A Si atom (bonded to 3 Si at 2.37 to 2.38 Å; 3.8 Å from the defect's centre; 1.7 Å into the Si0.75Ge0.25 from the interface) at a Si vacancy (charge 0; 2.0 Å into the Si0.75Ge0.25 from the interface) in a stack of SiO2/Si0.75Ge0.25(001) strained to Si was studied in r²SCAN ΔSCF on HSE06 geometries (remark: atoms' shifts narrowly missed their lab check; one small model of the interface; the alloy is an ordered stand-in; atoms move off their sites; the frozen core made Si's shifts 12% too large in test molecules), where its Si 2p binding energy shift with respect to the same atom without the defect equals -0.76 eV. A Si atom (bonded to 3 Si at 2.33 to 2.35 Å and 1 Ge at 2.38 Å; 3.0 Å from the defect's centre; 0.7 Å into the Si0.5Ge0.5 from the interface) at interstitial H (charge +1; at the interface) in a stack of coherent epitaxial Si0.5Ge0.5 film on Si(001) was studied in HSE06 ΔSCF (remark: atoms' shifts narrowly missed their lab check; one small model of the interface; the frozen core made Si's shifts 12% too large in test molecules), where its Si 2p CLS vs. the mean BE in the defect-free Si0.5Ge0.5 interior equals 0.33 eV. Within r²SCAN ΔSCF on HSE06 geometries, a Si atom (bonded to 3 O at 1.59 Å and 1 F at 1.64 Å; bonded to the added F; 1.7 Å into the amorphous SiO2 from the interface) at an O vacancy with added F (charge +1; 0.5 Å into the amorphous SiO2 from the interface) in a stack of a-SiO2/a-InGaZnO4 stack (model 2) (remark: atoms' shifts narrowly missed their lab check; one small model of the interface; includes a wider rearrangement of the stack; the frozen core made Si's shifts 12% too large in test molecules) is found to have a Si 2p binding energy shift relative to the average inside the defect-free amorphous SiO2 of 1.17 eV. Within HSE06 ΔSCF, a Si atom (bonded to 4 N at 1.68 to 1.85 Å; 2.4 Å from the defect's centre; 1.6 Å into the amorphous Si3N4 from the interface at the N face (000-1) of Al0.25Ga0.75N) at an N vacancy (charge +3; 0.8 Å into the Al0.25Ga0.75N from the interface at the N face (000-1) of Al0.25Ga0.75N) in a stack of Si3N4/Al0.25Ga0.75N system (polar Al0.25Ga0.75N orientations) (remark: atoms' shifts narrowly missed their lab check; one small model of the interface; the frozen core made Si's shifts 12% too large in test molecules) is found to have a Si 2p binding energy shift relative to the average inside the defect-free amorphous Si3N4 of 1.71 eV.